Cs2Li4BiAs [Pmm2]; r2SCAN+rVV10; electrons per atom (filled shells, Cs 5p): 6.0; band centre from the valence band top (filled shells, Cs 5p): -10.01 eV; electrons per atom (filled shells, Bi 6s): 1.7; band centre from the valence band top (filled shells, Bi 6s): -9.82 eV; electrons per atom (filled shells, Bi 6p): 4.9; band centre from the valence band top (filled shells, Bi 6p): -1.25 eV
Ba1 O5 Rh1 Sr2 [Immm]; r²SCAN; distance to the next valence band of its spin: 0.04 eV